DFT results

crystal  symmetry  case  functional  result
Y3InN2  P63/mmc  Bi substituting for Y (3-fold site), 1 in 18  DFT (PBEsol)  density of states within about 0.4 eV of the Fermi energy 0.370 states/eV per atom
monoclinic Ba2O4Ti  -  Ba-site Na (Na_{Ba}) (6-fold site), 1 out of 8  DFT (PBEsol)  lattice parameter a 6.034 angstrom; b 7.606 angstrom; lattice parameter c 11.87 angstrom; relative variation of the volume per atom -0.168 %